Formula & Space group & Case & Method & Remark & Highest phonon wavenumber at q = 0 (without LO–TO splitting) [cm-1] \\
\hline
tetragonal Ti$_{2}$PbSrO$_{6}$ & P4mm, #99 & - & MACE-MPA-0 (machine-learned potential) & without LO-TO splitting & 812 \\
NiTi & P21/m & -4.5% biaxial strain in the (010) plane & MEAM (force field) & doubtful: it relaxed to a cell whose proportions differ from the given one's by over 8%; without LO-TO splitting & 313 \\
tetragonal Zn$_{2}$HgMgTe$_{4}$ & P-4m2, #115 & -2.25% uniaxial deformation along [100] & r²SCAN & without LO-TO splitting & 288 \\
rhombohedral Al$_{4}$GaPAs$_{4}$ & R3m, #160 & - & GFN1-xTB (tight binding) & without LO-TO splitting & 419 \\
tetragonal zinc tin antimonide & I-42d, #122 & - & PET-MAD-S 1.6 (machine-learned potential) & without LO-TO splitting & 204 \\
tetragonal Zn$_{3}$SeTe$_{2}$ & I-4m2, #119 & -1.2% uniaxial deformation along [001] & PBEsol & without LO-TO splitting & 205 \\
trigonal ordered In$_{0.5}$Al$_{0.5}$Sb & P3m1, #156 & +1.5% uniaxial deformation along [11-20] & PBEsol & without LO-TO splitting & 303 \\
tetragonal TiMoN$_{2}$ & P4/mmm, #123 & - & PBE & without LO-TO splitting & 495 \\